First-principles data

AlN, layered hexagonal, buckling suppressed by constraint, Sc dopant on 25% of cation sites, in-plane lattice fixed to that of wurtzite (0001) at 0% biaxial strain, one Al₃₆Sc₁₂N₄₈ special quasirandom structure
functional: r2SCAN+rVV10
remark: not checked against measurements
energy referenced to the wurtzite film: 282.2 meV per formula unit

sinoite (disilicon dinitride oxide), defect pair of a F substitutional on O and a missing Si atom (F_O–v_Si), charge -2, spin 1/2, about C1 symmetry, nucleus: Si with 1 O at 1.63 Å and 3 N at 1.68 to 1.76 Å, 1.68 Å from the atom with the most spin, mean of 2 alike
functional: r2SCAN on HSE06 geometries
remark: the isotropic part lacks core polarization
isotropic part of the ²⁹Si hyperfine tensor: 32.3 MHz
axial spin-dipolar term b of the ²⁹Si A-tensor (A∥ = a_iso + 2b): -2.18 MHz

hydroxylated (-111)-oriented monoclinic HfO₂ surface with 2.3 × 10¹⁴ terminal and 2.3 × 10¹⁴ bridging OH per cm², band of the symmetric C-H stretch of CH3 bonded to C (one mode per cell) at the reacting site after the step OH* + EtSH → SEt* + H2O, 1.3 nm² surface cell
functional: r2SCAN+rVV10
remark: the product may have lower forms
average bond length for the stretching mode: 1.094 Å
Cartesian interatomic force constant along the bond: 29.5 eV/Å²

hydrolysis of the Si–Br bond in Si(SiH₃)₃–Br (a cluster model of halogen-etched silicon) in aqueous solution, associative route in pure H₂O, 3 explicit waters in addition to the reactants
functional: LC-ωPBE-D3(BJ)/SMD//B3LYP-D4
remark: this method missed its lab check; rough, as its top isn't a saddle
ΔG‡ at 25 °C (maximum rise in G from the reactants or any prior minimum): 24.1 kJ/mol
per-bond log10 TST rate (rate in s⁻¹) in water alone at T = 25 °C: 8.6

am-SiO₂ with a surface OH concentration of 4.1 per nm², surface Si atom (bonded to 3 O, and to F of the adsorbate; 1.7 Å below the adsorbate-free surface's top heavy atom) beside reacted F2 (split into F (on Si) and FHO (with OH from the slab, with no bond to the surface)), at a coverage of 0.69/nm²
functional: r2SCAN+rVV10
remark: one small patch, and a learned potential made the glass; the surface is metastable, as it has a lower form; other products may be lower
smallest bond length d(Si–O): 1.60 Å
d_max(Si–O): 1.64 Å
Si–F bond length to the adsorbate: 1.57 Å

the reaction Al(acac)I2* → AlI2* + acac* on Al/Co-terminated CoAl(110), acac: acetylacetonate
functional: r2SCAN+rVV10//rev-vdW-DF2
remark: this method puts whole depositions too far uphill; an adsorbate has partly split; a bond is so stretched that an adsorbate may be little more than its pieces; the slab's lower magnetic state isn't used
ΔE_r (each adsorbed species calculated separately): 0.75 eV

2H-WSe2 in P63/mmc, K on W's site
functional: r2SCAN+rVV10
remark: this charge state isn't settled
Bader charge of the K atom in charge state -1: 0.62 e
Bader charge of the K atom in charge state -2: 0.61 e

CH3CH2I adsorbed on Mo(110) precovered with 2.9 (CH3)3CN per nm², 1.75 nm² cell
functional: rev-vdW-DF2
shortest adsorbate-to-substrate I–Mo bond distance: 2.85 Å
maximum C-H bond length within the adsorbate: 1.11 Å
C-C bond length of the adsorbed species: 1.50 Å
d(C–I) in the adsorbate: 2.44 Å

the first transition state in the aqueous cleavage of the Si-C bond of Si(CH3)3-CH3 (a cluster model of a low-k organosilicate) by HF, 3 further explicit waters, etchant at 1 mol/L, direct path with no adduct; at this point: H transfer
functional: B3LYP-D4/C-PCM
internuclear distance of the scissile Si–C bond to the leaving group: 2.066 Å
imaginary-mode frequency ν_i (magnitude): 489 cm^-1

gaseous bis(1-dimethylamino-2-propoxo)nickel (Ni(dmap)2), N atom (bonded to 3 C and Ni; one of 2 alike), gas phase, single molecule
functional: r2SCAN+rVV10
smallest bond length d(N–C): 1.47 Å
d_max(N–C): 1.49 Å
N-Ni bond distance: 1.92 Å

NF3 adsorbed on bare Cu(111), coverage 1.14 per nm², intact
functional: r2SCAN+rVV10
remark: at best metastable, as a reacted form is lower in r2SCAN+rVV10
q_ads (Bader, net): -0.04 e
adsorption-induced work function change: -0.23 eV

Co (0001), bare, reaction Ru(EtCp)2 → C14H17Ru* + H* (by C-H scission; Ru(EtCp)2 = bis(ethylcyclopentadienyl)ruthenium) at a full inhibitor layer of 3-hexyne (bound by hexyne → C6H9* + ½ H2; 3.4 per nm²), less one molecule per cell,, cell footprint 1.47 nm², gas pressure set to 10 Pa
functional: transition-state theory on r2SCAN+rVV10
remark: not checked against measurements; with estimated vibrations
Arrhenius activation energy referenced to the adsorbed state at 250 °C: 0.88 eV
log10 of the attempt frequency for reaction from the adsorbed state in s⁻¹ at 250 °C: 13.1
log10(k/s⁻¹) from the adsorbed state at 250 °C: 4.6
log10(k_rev/s⁻¹) at 250 °C: 5.5
log10 of the reaction probability per surface collision at 250 °C: -6.8

the reaction CHOH* → CH* + OH* on Si-terminated PtSi(011) (axes b < a < c)
functional: optB88-vdW//rev-vdW-DF2
remark: the same calculation in rev-vdW-DF2 missed its lab check
energy barrier for the surface reaction from the adsorbed initial state: 0.75 eV

gas-phase reaction Al(CH3CH(CH2)CH3)Br2 → Al(CH3CH(CH2)CH3)Br + Br
functional: ωB97M(2)//PBE0-D3(BJ)
remark: not checked against measurements
Δ_rH(298 K): 426.5 kJ/mol

(10-14) MgCl₂ surface, reaction Mg* + 2 Cl* + 2 HNMe2(g) → Mg vacancy + Mg(NMe2)2(g) + 2 HCl(g) at a top Mg atom (originally bonded to 5 Cl), 1.56 nm² supercell
functional: ωB97M-V//r2SCAN+rVV10
remark: r2SCAN+rVV10 missed its lab check on which materials etch
net reaction energy per atom removed: 6.69 eV

hydroxyl-terminated α-Al₂O₃(0001) (15.3 μ-OH/nm²), band of the Mo-O stretch of O bonded to Al and Mo (one mode per cell) at the reacting site after the step O-H* + MoF6 → O-MoF5* + HF, 1.4 nm² surface cell
functional: rev-vdW-DF2
remark: such values missed their lab check in r2SCAN+rVV10; the product may have lower forms
harmonic vibrational frequency: 837 cm^-1

interstitial O in amorphous InGaZnO4 of low density (5.24 g/cm³), at a site where it rests at charge 0 as a peroxide ion, with O bonded to Ga at 1.99 Å, In at 2.21 Å, and O bonded to Zn at 2.07 Å, In at 2.25 Å, Zn at 2.29 Å, Fermi level at the conduction band minimum, against ½O2
functional: DD-PBE0
remark: a learned potential made the glass; not checked against measurements, and a related check on crystals missed; one site in one model; includes a lasting rearrangement of the glass
formation energy of the defect in the -2 charge state: -2.50 eV

4H-SiC(000-1) with single-bilayer steps and hydrogen passivation everywhere but the reaction site, reaction Cl* + H* → HCl(g) (recombinative desorption) at an atom of a step's edge and a top atom bonded to it (Si-Cl and C-H), 2.62 nm² supercell
functional: transition-state theory on ωB97M-V//r2SCAN+rVV10
remark: r2SCAN+rVV10 missed its lab check on barriers; the products lie above the transition state; the saddle may be that of another motion
lg(k/s⁻¹) at 1100 °C: 1.8
lg(k/s⁻¹) at 1350 °C: 3.9
lg(k/s⁻¹) at 1600 °C: 5.4

F-covered Al(111) (0.9 F atoms per nm² on the terrace), etch step *Al + *F → AlF(g) (the Al is an adatom, and takes F from the terrace), 1.10 nm² supercell
functional: rev-vdW-DF2//r2SCAN+rVV10
remark: not checked against measurements; a higher saddle may lie on the way
reaction barrier: 0.01 eV
barrier for the reverse step, starting from the adsorbed products: 0.19 eV
overall activation energy with desorption included, taken as the largest climb from any state to a later one: 0.95 eV

amorphous Si3N4, reaction Si-N + HF → Si-F + H-N of one molecule with one Si-N bond, lowest found in a search over such bonds
functional: r2SCAN+rVV10
remark: barely checked against measurements; a learned potential made the glass; probably about 0.2 eV too low, to judge by coupled cluster on molecules; the molecule may have easier ways to react; the attacked bond doesn't fully break
reaction barrier measured from the free molecule and the empty glass: -0.34 eV

the aqueous cleavage of the Si-O bond of SiF3-OGe(OH)3 (a cluster model of SiGe's oxide) by F⁻, 3 further explicit waters, etchant at 1 mol/L, associative path
functional: PBE0-D3(BJ)/SMD//B3LYP-D4
remark: this method missed its lab check; the change with temperature is unreliable
log10 k (Eyring, per bond, k in s⁻¹, 80 °C, 1 M etchant): 6.5

gas-phase reaction Ru(C2H5)Cp(CO)2 + B(OH)(OSiH3)2 → Ru(OB(OSiH3)2)Cp(CO)2 + C2H6, second reactant: a molecular model of boron's hydroxyl; surface modeled: silica
functional: ωB97X-D3(BJ)
new Ru–O bond length in the first product: 2.04 Å
Mayer bond order (MBO) of the newly formed Ru–O bond in the first product: 0.55
q_Ru (Hirshfeld, product 1): 0.41 e
new H–C bond length in the second product: 1.10 Å
MBO of the newly formed H–C bond in product 2: 0.98

aqueous [Hf(OH)(H2O)7]³⁺, dodecahedral, singlet
functional: ωB97M-V/SMD//B3LYP-D4 with 12 explicit outer waters
mean sum of IAO partial charges on the outer water molecules: 0.89 e

bare (0001)-oriented ruthenium surface, C atom (in C4H12N2Ti; bonded to 3 H and N; one of 4 alike) of the adsorbed product of the step Ti(NMe2)3* → Ti(NMe2)2* + NMe2* (earlier: Ti(NMe2)4 dissociates at its bond to NMe2), at a coverage of 0.99/nm²
functional: RPBE ΔSCF on r2SCAN+rVV10 geometries
remark: not checked against measurements; the product may have lower forms
Fermi-referenced C 1s BE plus the adsorbate-free surface's work function, minus the 1s BE of carbon bonded to 3 H and N in gas-phase TDMAT: -0.58 eV

gas-phase reaction Co(dmae)3 → Co(dmae)2 + dmae, dmae: 2-dimethylaminoethoxo
functional: r2SCAN-D4//PBE0-D3(BJ)
remark: not checked against measurements; a ground state's spin is unsure
bond strength as the dissociation enthalpy at T = 298 K: 154.7 kJ/mol

AlCpCl2 adsorbed on Al-terminated RuAl(100)
functional: detailed balance with unit sticking on rev-vdW-DF2
remark: this method missed its lab check on binding energies
log₁₀ of the desorption rate coefficient in s⁻¹ at 200 °C: -7.8
log₁₀ of the desorption rate coefficient in s⁻¹ at 300 °C: -3.3
log₁₀ of the desorption rate coefficient in s⁻¹ at 400 °C: -0.3

the gas-phase ligand exchange Pt(MeCp)(CH3)3 + AlCl3 → Pt(MeCp)(CH3)2Cl + Al(CH3)Cl2
functional: ωB97M-V//ωB97X-D3(BJ)
remark: not checked against measurements; the saddle lies below the separated products
activation enthalpy at 298 K relative to the separated reactants on the singlet surface: 48.6 kJ/mol

substrate-free ZrO₂ film with a thickness of 8 cation layers, cut parallel to the (101) plane of the polar Pca21 crystal, c-axis polarization, 37 Å² cell, 2 H₂O added to each surface, 1 H⁺ relocated from the positively poled to the negatively poled surface
functional: PBEsol on r2SCAN+rVV10 geometries
remark: not checked against measurements; sensitive to the arrangement of H
ΔE_vac (P+ surface minus P− surface): 0.92 eV

monolayer of NbOCl₂ isostructural with NbOI₂, at -2% strain along the halogen-bridged axis with the other axis held, uniform polarization reversal at fixed lattice, s is the path length over all atoms
functional: r2SCAN+rVV10
remark: not checked against measurements
energy relative to the start at s = 0.04 Å: 2.8 meV per 8-atom cell
energy relative to the start at s = 0.1 Å: 13.9 meV per 8-atom cell
energy relative to the start at s = 0.15 Å: 22.4 meV per 8-atom cell
energy relative to the start at s = 0.22 Å: 13.7 meV per 8-atom cell
energy relative to the start at s = 0.27 Å: 11.1 meV per 8-atom cell

substitution step from [TaF₅(OH)]⁻ to [TaF₆]⁻ in water (HF consumed, H₂O released)
functional: r2SCAN-D4/SMD//B3LYP-D4 with 12 explicit outer waters
remark: not checked against measurements, and ωB97M-V/SMD's mean absolute error on binding constants is 1.8 log units
log K at 25 °C: -0.4

the reactant complex of the gas-phase abstraction Ru(EtCp)2 + CH3 → Ru(cyclo[C(CH2CH2)CHCHCHCH])(EtCp) + CH4, doublet
functional: ωB97X-D3(BJ)
S − S(separated reactants) at 298 K and 1 bar: -102.2 J/(mol K)
total Hirshfeld charge of the reactant 1 fragment: 0.00 e
net unpaired spin population on the atoms from the first reactant: 0.02

amorphous multicomponent oxide with In, Ga and Zn cations in a mole ratio of 1:1:2, O atom (neighbours Ga at 1.80 Å (which has 4 O), Zn at 1.91 Å (4 O), Zn at 1.95 Å (4 O)), pristine, quenched model 2, 1 eV broadening, energies calibrated against the measured ZnO peak
functional: r2SCAN with a full core hole
remark: such values missed their lab check; a learned potential made the glass
E_onset (O K-edge, σ = 0.25 Mb): 532.23 eV
O K-edge XAS centroid (528–548 eV): 538.56 eV
O K-edge XAS peak position (only peak): 534.8 eV